HSE06 gives Cs3K2AgSb2 in R-3m (-3.6% biaxial strain in the (10-10) plane) a lattice strain Δd/d0 of the (10-10) planes of 2.246 %.

r2SCAN predicts that rhombohedral Mg2Sn5S5Se2 in R3m, #160 ((10-10) in-plane biaxial strain of -2.4%) has a lattice strain Δd/d0 of the (10-10) planes of 2.291 %.

HSE06 gives rhombohedral Cs2Rb2KCuSb2 in R-3m, #166 ((10-10) in-plane biaxial strain of +2%) a lattice strain Δd/d0 of the (10-10) planes of -1.518 %.

r2SCAN predicts that rhombohedral Ta2Mo5 in R-3m, #166 ((10-10) in-plane biaxial strain of +1%) has a lattice strain Δd/d0 of the (10-10) planes of -0.913 %.

r2SCAN gives rhombohedral CrB2 in R-3m, #166 ((10-10) in-plane biaxial strain of +1.2%) a lattice strain Δd/d0 of the (10-10) planes of -0.475 %.

r2SCAN predicts that rhombohedral In7PAs4Sb2 in R3m, #160 ((10-10) in-plane biaxial strain of +4.5%) has a lattice strain Δd/d0 of the (10-10) planes of -3.075 %.

r2SCAN predicts that Rb2KAg3Sb2 in R-3m (-2% biaxial strain in the (10-10) plane) has a lattice strain Δd/d0 of the (10-10) planes of 2.605 %.

HSE06 predicts that rhombohedral HgZnO2 in R-3m, #166 ((10-10) in-plane biaxial strain of -1.6%) (remark: doubtful: a label or description may not fit the structure that was computed) has a lattice strain Δd/d0 of the (10-10) planes of 1.028 %.

PBEsol predicts that rhombohedral In3GaAsSb3 in R3m, #160 ((10-10) in-plane biaxial strain of +1.6%) has a lattice strain Δd/d0 of the (10-10) planes of -1.228 %.

r2SCAN gives rhombohedral Zr3TaNb8 in R3m, #160 ((10-10) in-plane biaxial strain of +1%) a lattice strain Δd/d0 of the (10-10) planes of -1.337 %.

r2SCAN predicts that rhombohedral Hg2Cd3S4Te in R3m, #160 ((10-10) in-plane biaxial strain of +1.5%) has a lattice strain Δd/d0 of the (10-10) planes of -1.731 %.

r²SCAN+rVV10 predicts that rhombohedral GeBi2Te4 in R-3m, #166 ((10-10) in-plane biaxial strain of -1%) has a lattice strain Δd/d0 of the (10-10) planes of 0.628 %.